Calculated properties

* CHC* → C2* + H* on the Si/Ti-terminated C54-TiSi2(131) surface (lattice parameters a < b < c): r2SCAN+rVV10//rev-vdW-DF2 (remark: not checked against measurements) energy change of the surface reaction, each species adsorbed on its own 0.16 eV
* Ti [P63/mmc], interstitial iron diffusion: r2SCAN meta-GGA (remark: not checked against measurements; activation energies built on it missed their lab check) activation energy for migration in the [001] direction 0.26 eV, upper bound on the migration barrier for three-dimensional diffusion 0.47 eV
* amorphous 1:4:1 indium-gallium-zinc oxide, Ga atom (bonded to 5 O; to 4 O without the defect; 2.54 Å from the defect) (the higher in shift of 2 such) at interstitial H (charge -1; as a hydroxyl; nearest metals Ga at 2.4 Å, Zn at 2.4 Å, Ga at 2.5 Å, Ga at 2.5 Å and In at 2.8 Å): r2SCAN meta-GGA (remark: not checked against measurements; a learned potential made the glass; metals trap two of the electrons, and in HSE06 such forms are almost never as stable as charge +1; without the cell's charged background, about 0.2 eV higher per unit of positive charge; with the core hole its sign may differ) initial-state Ga 1s core-level binding energy shift relative to the Ga average in the defect-free film -0.12 eV, initial-state chemical shift of the Ga 1s XPS binding energy from the same atom's defect-free value 0.03 eV
* Nb [Im-3m], substrate-free layer, 0.7 nm thick, parallel to the (110) plane, 3 atomic layers, with 6.4 O atoms/nm² adsorbed in an ordered layer on the top face: r2SCAN meta-GGA relaxed interlayer distance between layers 1 and 2 from the top 2.356 Å, relaxed interlayer distance between layers 2 and 3 from the top 2.248 Å
* F/Si(100)-(2×1) (1 ML, one F per dimer atom), N atom (bonded to 2 C and Zr, and to Si of the surface) of intact adsorbed ZrCp(NMe2)3, coverage 0.85 per nm²: r2SCAN+rVV10 (remark: at best metastable, as a reacted form is lower) minimum bond distance r_min(N–C) 1.47 Å, distance from N to its farthest bonded C neighbor 1.49 Å, d(N–Zr) 2.39 Å, distance from adsorbate N to the bonded surface Si atom 1.86 Å, height h above the top non-H atom of the adsorbate-free slab 0.1 Å
* PH3 on AlN(10-10) with every top Al capped by one OH and every top N capped by one H, coverage 1.08 per nm², intact: ωB97M-V//r2SCAN+rVV10 (remark: not checked against measurements; the surface is metastable, as it has a lower form) ΔE_ads (negative means binding) -0.33 eV
* polar orthorhombic HfO2 [Pca21], (F_O + Ti_Hf) complex, charge -1, spin 1, on the O site with 3 Hf at a mean 2.10 Å, about C1 symmetry, nucleus: O with 3 Hf at 2.10 to 2.16 Å and 1 Ti at 2.19 Å, 2.19 Å from the atom with the most spin: r2SCAN on HSE06 geometries (remark: the electron may be partly the host's own; the sign means little, as η is near 1) ¹⁷O quadrupolar coupling constant CQ -1.07 MHz
* amorphous 3:1:1 indium-gallium-zinc oxide, O atom (bonded to 3 In and 1 Zn; 3.29 Å from the defect) at an O vacancy (charge 0; the missing O was bonded to 2 In and 1 Ga; nearest metals In at 1.6 Å, Ga at 1.7 Å, In at 2.2 Å, In at 3.1 Å and Zn at 3.5 Å): r2SCAN meta-GGA (remark: such values missed their lab check; a learned potential made the glass) nuclear quadrupole coupling constant C_Q of ¹⁷O -1.67 MHz, ηQ 0.37
* InP [F-43m], ordered Si-for-P substitution (1 per 8 P sites), neutral In8P7Si cell of symmetry F-43m, in tension along [111], other stresses relaxed: HSE06 on r2SCAN geometries (remark: not checked against measurements; a rough estimate, from a coarse k-mesh; earlier instabilities weren't tested) estimated ideal tensile strength σ_ideal at the r2SCAN peak-stress strain 12.1 GPa
* gaseous HfOCl, name: chlorooxohafnium: G0W0@ωB97X-D3(BJ)//ωB97X-D3(BJ) (remark: not checked against measurements) BE of occupied level 1 (levels counted from the highest, degeneracies grouped) 7.9 eV, BE of occupied level 2 (levels counted from the highest, degeneracies grouped) 11.1 eV, BE of occupied level 3 (levels counted from the highest, degeneracies grouped) 11.5 eV, BE of occupied level 4 (levels counted from the highest, degeneracies grouped) 11.5 eV, BE of occupied level 5 (levels counted from the highest, degeneracies grouped) 12.1 eV, BE of occupied level 6 (levels counted from the highest, degeneracies grouped) 12.3 eV
* antipolar orthorhombic (Pbca) HfO2 with La on 6.25% of the cation sites and Nb on 6.25% of the cation sites, clamped to the polar phase's (001) plane at -2% biaxial strain, in its own lowest orientation, one quasi-random Hf28La2Nb2O64 cell: DFT-LDA (remark: not checked against measurements) relative energy (polar Pca2_1 film = 0) -46.3 meV per formula unit
* the reaction Ru(CH2CHCHCH2)(CO)3* → Ru(CH2CHCHCH)(CO)3* + H* on Ru(0001) precovered with 1.9 CH2CHCHCH2 per nm², 1.59 nm² cell: rev-vdW-DF2 (remark: this method missed its lab check on clean surfaces' barriers; a ligand is bound by another atom than usual) reaction barrier measured from the adsorbed reactant 0.29 eV
* hydroxylated α-Al2O3(0001), with 15.3 bridging OH per nm², band of the C-C stretch of CH2 bonded to C and Si (mixed with the rock of CH3 bonded to C; the higher in wavenumber of 2 such; one mode per cell) at the reacting site after the step O-H* + Si(nPr)Cl3 → O-Si(nPr)Cl2* + HCl, 1.4 nm² cell: rev-vdW-DF2 (remark: not checked against measurements; the product may have lower forms) integrated IR absorption intensity per cell, polarised along the surface normal 0.4 km/mol
* interstitial oxygen near the interface of SiO2 with Si0.5Ge0.5(001) pseudomorphically strained to Si, 0.9 Å into the Si0.5Ge0.5 from interface 2, bonded to 2 Si at charge 0, bonded to 2 Si at charge -2: r2SCAN meta-GGA (remark: one site in one model; one charge is only metastable; the defect moves or rebonds away from this site; its depth differs with its charge; the same calculation in HSE06 missed its lab check) (0/-2) charge transition level above the VBM of Si0.5Ge0.5 2.00 eV
* gaseous As(iPr)3, name: triisopropylarsine: ωB97X-D3(BJ) shortest As–C bond length (central atom to ligand) 1.977 Å, longest centre–ligand distance r_max(As–C) 1.987 Å, smallest angle subtended at arsenic by two bonded carbon atoms 100 °, maximum C-As-C angle 102 °
* second intermediate in the aqueous cleavage of the Si-O bond of Si-OH at a corner of the cage Si4O6, whose other corners bear H (a cluster model of SiO2) by OH⁻, 3 further explicit waters, etchant at 1 mol/L, associative path; at this point: adduct: ωB97M-V/SMD//B3LYP-D4 Wiberg bond order between the central Si and the leaving O 0.23, IAO-derived charge of the silicon center 1.81 e, IAO charge q(O) of the leaving atom -0.72 e